DFT results

luzonite-type In3GaAs4 in No. 215, neodymium incorporated on the indium sublattice, growth conditions giving the lowest defect formation energy; r2SCAN+rVV10 with HSE06 band edges; E_form (E_F at midgap) 2.13 eV
half-Heusler TiCoSb in F-43m, interstitial H, in the growth that favours it most; r2SCAN with HSE06 band edges; E_form (E_F at midgap) 1.32 eV
orthorhombic calcium titanium oxide in Pnma, interstitial H atom (Hᵢ), in the growth that favours it most; r2SCAN with HSE06 band edges (remark: By its imaginary polar vibration the perfect crystal would distort at 0 K, and these numbers are for the undistorted form); E_form (E_F at midgap) 0.19 eV
GaHgTlF₆ in P312, antisite Ga on the Hg sublattice (GaHg), in the growth that favours it most; r2SCAN with HSE06 band edges (remark: further charges may be stable); E_form (E_F at midgap) 0.57 eV
Ta₃LaO₉ in C2/m, substitutional Zr impurity at the La site (ZrLa), in the growth that favours it most; r2SCAN with HSE06 band edges; E_form (E_F at midgap) 0.11 eV
BeZnSi₂N₄ in I4̄, interstitial H atom (Hᵢ), in the growth that favours it most; r2SCAN with HSE06 band edges; E_form (E_F at midgap) 1.64 eV
BaP8 in P-1, P vacancy, site 2i at 0.1 0.38 0.67, in the growth that favours it most; r2SCAN with HSE06 band edges (remark: further charges may be stable); E_form (E_F at midgap) 0.90 eV
AlMg₂AgSe₄ in I4̄2m, substitutional F impurity at the Se site (FSe), in the growth that favours it most; r2SCAN+rVV10 with HSE06 band edges; E_form (E_F at midgap) 1.96 eV